r2SCAN predicts that a (102)-oriented surface of tetragonal ZrPd$_2$Si$_2$ (I4/mmm, #139) has an E$_{vac}$ − E$_F$ of 4.20 eV. PBEsol predicts that a (221)-oriented surface of cubic W$_3$Re (Fm$\bar{3}$m, #225) has an E$_{vac}$ − E$_F$ of 4.41 eV. r2SCAN+rVV10 gives the (01-18) surface of In3Te2 (R-3m) an E$_{vac}$ − E$_F$ of 4.35 eV. r2SCAN predicts that a (10$\bar{2}$)-oriented surface of monoclinic La$_2$Pt$_4$B (P2$_1$/m, #11) has an E$_{vac}$ − E$_F$ of 3.24 eV. r2SCAN+rVV10 predicts that a (210)-oriented surface of TiNiSi-type LaPtSn (Pnma, #62) has an E$_{vac}$ − E$_F$ of 3.36 eV. r2SCAN gives a (10$\bar{1}$0)-oriented surface of hexagonal Hf$_2$ZnN (P6$_3$/mmc, #194) an E$_{vac}$ − E$_F$ of 3.53 eV. r2SCAN gives a (110)-oriented surface of B20 RhSn an E$_{vac}$ − E$_F$ of 4.65 eV. r2SCAN gives a (101)-oriented surface of monoclinic La$_2$MgRu$_2$ (C2/c, #15) an E$_{vac}$ − E$_F$ of 3.24 eV. r2SCAN predicts that a (10$\bar{1}$0)-oriented surface of hexagonal Zr$_4$GaC$_2$ (P6$_3$/mmc, #194) has an E$_{vac}$ − E$_F$ of 3.18 eV. r2SCAN predicts that a (201)-oriented surface of orthorhombic Fe$_5$Ir$_7$ (Cmmm, #65) has an E$_{vac}$ − E$_F$ of 5.22 eV. r2SCAN predicts that a (111)-oriented surface of antiperovskite La$_3$InN has an E$_{vac}$ − E$_F$ of 3.20 eV. r2SCAN gives a (001)-oriented surface of tetragonal Ba$_2$PdO$_4$ (I4/mmm, #139) an E$_{vac}$ − E$_F$ of 3.28 eV. r2SCAN gives the (111) surface of Fe3Ni13 (Im-3m) an E$_{vac}$ − E$_F$ of 4.96 eV. r2SCAN predicts that the (0001) surface of Y2Al3Si (R-3m) has an E$_{vac}$ − E$_F$ of 2.93 eV. r2SCAN predicts that the (2-1-12) surface of β-Nb2C (P-31m) has an E$_{vac}$ − E$_F$ of 2.98 eV. r2SCAN predicts that the (001) surface of Zr3OsO (Cmcm) has an E$_{vac}$ − E$_F$ of 3.28 eV. r2SCAN gives the (100) surface of Sc5Rh2In4 (Pbam) an E$_{vac}$ − E$_F$ of 3.69 eV. r2SCAN gives a (102)-oriented surface of tetragonal Nd$_5$Ni$_2$Bi (I4/mcm, #140) an E$_{vac}$ − E$_F$ of 3.11 eV. r2SCAN predicts that the (103) surface of TaV3C (Pnma) has an E$_{vac}$ − E$_F$ of 4.22 eV. r2SCAN predicts that the (001) surface of Ni2GeSi (P21/m) (no spin) has an E$_{vac}$ − E$_F$ of 4.53 eV. r2SCAN predicts that a (131)-oriented surface of orthorhombic GdZn$_3$ (Pnma, #62) has an E$_{vac}$ − E$_F$ of 3.78 eV. r2SCAN+rVV10 predicts that a (201)-oriented surface of orthorhombic Sc$_4$Sb$_3$Se (Cmmm, #65) has an E$_{vac}$ − E$_F$ of 3.87 eV. r2SCAN predicts that a (101)-oriented surface of orthorhombic YRhGe (Pnma, #62) has an E$_{vac}$ − E$_F$ of 2.96 eV. r2SCAN predicts that a (110)-oriented surface of tetragonal Li$_4$TaO$_5$ (I4/m, #87) has an E$_{vac}$ − E$_F$ of 6.16 eV. r2SCAN gives Pd₅AuTe (001) (#123) an E$_{vac}$ − E$_F$ of 4.84 eV. r2SCAN predicts that the (10-12) surface of Nb4SiC3 (P63/mmc) has an E$_{vac}$ − E$_F$ of 3.60 eV. r2SCAN+rVV10 predicts that a (101)-oriented surface of tetragonal GdRuIn$_5$ (P4/mmm, #123) has an E$_{vac}$ − E$_F$ of 3.50 eV. r2SCAN gives a (112)-oriented surface of tetragonal Ta$_7$Nb (I4/mmm, #139) an E$_{vac}$ − E$_F$ of 4.07 eV. r2SCAN gives the (100) surface of Y6Co2Hg (Immm) an E$_{vac}$ − E$_F$ of 2.89 eV. r2SCAN+rVV10 gives a (010)-oriented surface of orthorhombic ZrSI (Cmcm, #63) an E$_{vac}$ − E$_F$ of 4.79 eV. r2SCAN+rVV10 gives a (20$\bar{1}$)-oriented surface of monoclinic Nb$_2$PtTe$_6$ (C2/m, #12) an E$_{vac}$ − E$_F$ of 4.78 eV. r2SCAN predicts that a (01$\bar{1}$5)-oriented surface of rhombohedral Al$_2$Hf$_5$N$_3$ (R$\bar{3}$m, #166) has an E$_{vac}$ − E$_F$ of 3.67 eV.